DFT results

At the PBEsol level, neutral V_O in Ba2ScTiO6 [Fm-3m, no. 225] (simulation box of 30 atoms) shows a DOS within ~0.4 eV of E_F of 0.448 states/eV per atom, a total magnetic moment per cell of 0.000 μ_B and a maximum local spin moment of 0.000 μ_B.

According to r2SCAN, Zn_Ge (site 1 of 2) in Pt2Ge [P31m, no. 157] (sublattice concentration 1/18) has a DOS within ~0.4 eV of E_F of 0.260 states/eV per atom.

At the r²SCAN+SOC level, the (11-20) face of Hf4AuSnN2 [P-6m2, no. 187] (slab thickness = 8.1 Å) shows an electron work function of 3.65 eV.

At the HSE06 level, I substituting for Te in Sc2TeSe [R3m] (14.3% I) shows a DOS within ~0.4 eV of E_F of 0.444 states/eV per atom.

According to rVV10, HfTaSe2Te2 [P2/m, no. 10] has a DOS within ~0.4 eV of E_F of 0.454 states/eV per atom.

According to BEEF-vdW, Sn3SiGe4 [Cm] has a DOS within ~0.4 eV of E_F of 0.096 states/eV per atom.

According to PBEsol, TaFePt2 [I4/mmm, no. 139] has a lowest Γ-point phonon frequency excluding acoustic modes (imaginary reported as negative) of 98.30 cm⁻¹.

According to PBEsol, Y2AuZn [P4/mmm, no. 123] has a DOS within ~0.4 eV of E_F of 0.731 states/eV per atom.

According to r2SCAN, Pd_Rh in LaRhC2 [P41, no. 76] (sublattice concentration 1/8) has a lattice parameter a of 3.983 angstrom, a c-axis length of 15.37 angstrom, an average bond length at the dopant site (4 nearest neighbors) of 2.149 angstrom and a ΔV/V (per-atom volumes) of 0.397 %.

According to HSE06, the (100) face of Cs2PdH4 [P42/mnm, no. 136] (slab thickness = 15.3 Å) has a valence band maximum below the vacuum level of 4.88 eV.

According to r2SCAN, Ca_Pt in alpha-diplatinum silicide (sublattice concentration 1/16) has a DOS within ~0.4 eV of E_F of 0.412 states/eV per atom.

At the PBEsol level, ordered AgSe0.5S1.5 [Cc, no. 9] (remark: doubtful) shows a m_e* of 0.45 m_0.